When a B atom (bonded to 3 Cl, and to O of the surface) of intact adsorbed BCl3 on fluorinated monoclinic HfO2(001), with 7.6 bridging F per nm² (coverage 0.95 per nm²) is calculated with HSE06 ΔSCF on r2SCAN+rVV10 geometries (remark: its lab check passed, but had no case like this; one of several forms of this termination; the surface is metastable, as it has a lower form; partly dissociated, with a bond stretched by over 18%), the B 1s binding energy (referenced to the vacuum level of the adsorbate-free surface, calibrated to one measured line) is 198.20 eV. When a B atom (in BCl2; bonded to 2 Cl, and to 3 Cu of the surface) of the adsorbed product of the step BCl3 → BCl2* + Cl* on pristine copper (111) substrate (adsorption density 1.14 nm⁻²) is calculated with RPBE ΔSCF on r2SCAN+rVV10 geometries (remark: its lab check passed, but had no case like this; the product may have lower forms), the B 1s binding energy (referenced to the Fermi level, calibrated to one measured line) is 190.56 eV. When a B atom (in B2H5; bonded to 3 H and B, and to 3 Mo of the surface) of the adsorbed product of the step B2H6 → H* + B2H5* (B2H6 dissociates at its B-H bond) on pristine molybdenum (110) substrate (adsorption density 0.89 nm⁻²) is calculated with PBEsol ΔSCF on r2SCAN+rVV10 geometries (remark: its lab check passed, but had no case like this; the product may have lower forms), the B 1s binding energy (referenced to the Fermi level, calibrated to one measured line) is 189.76 eV. When a B atom (in B2H6; bonded to 4 H) of reacted B2H6 (rearranged) on bare (100) face of MgO (adsorption density 0.71 nm⁻²) is calculated with PBEsol ΔSCF on r2SCAN+rVV10 geometries (remark: its lab check passed, but had no case like this; other products may be lower), the B 1s binding energy (referenced to the vacuum level of the adsorbate-free surface, calibrated to one measured line) is 193.30 eV.